Simulation summary

Task: estimate the HSE06 with spin-orbit coupling result for BiPb2TlSe4 (R-3m, No. 166).
Answer: energy gap E_g from HSE06 with spin-orbit interaction 0.15 eV and topological energy gap from the HSE06 hybrid functional 0.15 eV